Q: What does r2SCAN-D4//ωB97X-D3(BJ) give for the gas-phase reaction CH3CH2SH + cyclo[NHSiH2NHSiH2] → CH3CH2SSiH2NHSiH2NH2 (second reactant: a molecular model of a silazane ring of two Si; surface modeled: silicon nitride) (remark: not checked against measurements; a structure keeps a stray imaginary mode)?
A: The 298 K reaction enthalpy is -96.0 kJ/mol.

Q: What does HSE06 give for Mg in an interstitial position in ferroelectric orthorhombic hafnium oxide (chemical potentials referenced to the elemental phases) (remark: a lower state may be missing; not checked against measurements)?
A: The formation energy with the Fermi level at midgap is 1.05 eV, the energetically most favorable charge state, Fermi level halfway between VBM and CBM is 2 e, the formation energy in the +2 charge state with the Fermi level at the valence band maximum is -5.02 eV and the formation energy in the 0 charge state with the Fermi level at the valence band maximum is 4.99 eV.

Q: What does ωB97M-V//PBE0-D3(BJ) give for the gas-phase reaction TaF4(NiPr2) → TaHF4 + iPrN=CMe2 (remark: not checked against measurements; the saddle lies below the separated products)?
A: The Δ‡H at 298 K (one step) is 164.8 kJ/mol, the one-step free-energy barrier, ΔG‡, at T = 298 K and p = 1 bar is 168 kJ/mol, the one-step free-energy barrier, ΔG‡, at T = 500 K and p = 1 bar is 169 kJ/mol and the one-step free-energy barrier, ΔG‡, at T = 700 K and p = 1 bar is 170 kJ/mol.

Q: What does r2SCAN+rVV10//rev-vdW-DF2 give for the reaction Mo(C6H6)(CO)3* → Mo(CO)3* + C6H6* on Mo(110) (remark: this method puts whole depositions too far uphill)?
A: The reaction energy with each species adsorbed separately is -0.88 eV.